At the r2SCAN meta-GGA level, GeK₂Na₂O₄ (C2/m) (remark: without LO-TO splitting) shows an ω_max(Γ) of 551 1/cm. At the DFT (PBEsol) level, NbSi₆Ta₂ (C222) shows a volume per atom of 14 Å3/atom. According to DFT (PBEsol), CsF₂I (P6₃/mmc) has a volume per atom of 32 Å3/atom. At the r2SCAN meta-GGA level, Ag₄Al (Immm) (on the lattice of Mg4Al) shows an average DOS within approximately ±0.2 eV of the Fermi level of 0.308 states/eV per atom. At the DFT (PBEsol) level, Na₂NiO₄Zn (P2/m) (+2.4% uniaxial strain along [100]) (remark: without LO-TO splitting) shows an ω_max(Γ) of 538 1/cm. According to DFT (PBEsol), Pb₅SSe₃Te (I4mm) has a calculated smallest direct gap of 0.319 eV. At the r²SCAN+rVV10 level, B19 AuTi martensite (+1.5% biaxial strain in the (001) plane) shows a magnetization M of 0.6 μ_B/atom. At the DFT (PBEsol) level, diindium selenide (In₂Se) (Cmcm) shows a lowest zone-center optical phonon frequency (negative if imaginary) of 25.73 1/cm. At the EAM (force field) level, PtTaZr (P4/nmm) (remark: doubtful: it relaxed to a cell whose proportions differ from the given one's by over 8%) shows an elastic stiffness coefficient c44 of 63.81 GPa, a Poisson's ratio from the Hill-averaged bulk and shear moduli of 0.375, a vL (polycrystal) of 3.943 km s⁻¹, an isotropic aggregate VS of 1.764 km s⁻¹ and a Debye temperature from elastic wave velocities of 221.2 K. At the WC level, Ca2TeCl2 (P-3m1) (remark: without LO-TO splitting) shows an ω_max(Γ) of 225 1/cm. According to LAK, CrSn4 (Im-3m) has an average DOS within approximately ±0.2 eV of the Fermi level of 0.460 states/eV per atom, a spin polarisation of the electronic states near the Fermi level of 45.04 % and a maximum spin magnetic moment on a single atom of 3.226 μB. At the r2SCAN meta-GGA level, Fe₂Ni₃ (I4/mmm) shows a lowest zone-center optical phonon frequency (negative if imaginary) of 119.6 1/cm. At the r2SCAN meta-GGA level, delta-titanium(III) nitride (+2.4% biaxial strain in the (111) plane, other dimensions held) shows a phonon resistivity ρph perpendicular to c at T = 300 K of 22.64 μΩ·cm, a phonon-limited resistivity along the c axis at 300 K of 21.51 μΩ·cm, an electron-phonon interaction constant lambda of 0.894 and an electron mean free path λ (300 K) of 2.912 nm. In experiments on unstrained TiN (face-centred cubic, Fm-3m), the resistivity is 21.7 μΩ cm. In experiments on unstrained TiN (rock-salt, Fm-3m), the resistivity is 25 μΩ cm. At the r²SCAN+D3(BJ)-ATM+SOC level, AuInPdTi (F4̄3m) shows an average DOS within approximately ±0.2 eV of the Fermi level of 0.563 states/eV per atom and a ⟨vF⟩ of 4.333 10⁵ m/s. According to DFT-LDA, Cd₂OS (P3m1) has a volume per atom of 20 Å3/atom. According to r²SCAN+rVV10, θ-MnN (I4/mmm) (+3% uniaxial strain along [110]) has a volume per atom of 9 Å3/atom. According to r²SCAN+rVV10, YPb2BiO6 (C2/m) (on the lattice of YPb2SbO6) has a calculated smallest direct gap of 2.225 eV. According to TM, CInSc₂ (R3̄m) has a ΔHf of -0.6 eV atom⁻¹. According to r2SCAN meta-GGA, TiVS3Se (Cm) has a magnetization M of 0.2 μ_B/atom. According to DFT (PBEsol), Ge₄Pb₅Si₃ (P3m1) has a volume per atom of 28 Å3/atom. According to DFT (PBEsol), Au3NbSe2Te2 (Cmm2) has a bulk modulus K of 34 GPa. According to PET-OMat-S (machine-learned potential), AgAuCa₆In₄ (I4/mmm) (remark: doubtful: it relaxed to a cell whose proportions differ from the given one's by over 8%) has a bulk modulus K of 39 GPa. At the HSE06 hybrid DFT level, Cu₂SSeSnTe (P2₁) shows a volume per atom of 24 Å3/atom. At the DFT (PBEsol) level, InGaAsSb (P21/m) shows a volume per atom of 24 Å3/atom. According to SOGGA, Al₃MnNi₂ (P4/mmm) has an average DOS within approximately ±0.2 eV of the Fermi level of 0.462 states/eV per atom, a spin polarisation of the electronic states near the Fermi level of -17.10 % and a maximum spin magnetic moment on a single atom of 2.079 μB. At the GFN1-xTB (tight binding) level, In3As2 (R-3m) shows a lowest zone-center optical phonon frequency (negative if imaginary) of 114.6 1/cm. At the DFT (PBEsol) level, CdRb₂Se₄Th (P2/m) shows a ΔHf of -1.3 eV atom⁻¹. According to DFT (PBEsol), Co₄LuY₃ (Cm) has an average DOS within approximately ±0.2 eV of the Fermi level of 0.945 states/eV per atom. According to EAM (force field), W (Pm-3n) (-1.2% biaxial strain in the (110) plane) (remark: without LO-TO splitting) has an ω_max(Γ) of 228 1/cm. According to DFT (PBEsol), PdPt₅ (Cmmm) has a bulk modulus K of 275 GPa. At the DFT (PBEsol) level, YPd2Al (P63/mmc) (+1.12% shear strain between [11-20] and [1-100]) shows a calculated energy gap of 0.0 eV. At the r2SCAN meta-GGA level, Zn4TeSe3 (Pm-3m) shows an average DOS within approximately ±0.2 eV of the Fermi level of 0.332 states/eV per atom.